First-principles data

Li2Zn2(CO3)3 (C2, No. 5) (ion: Li, by: vacancy, directions: 1) was studied in r2SCAN (on a learned potential's structures, which DFT didn't relax again where its forces were small, with any size correction from that potential's own relaxations), where its Li vacancy migration barrier equals 0.14 eV.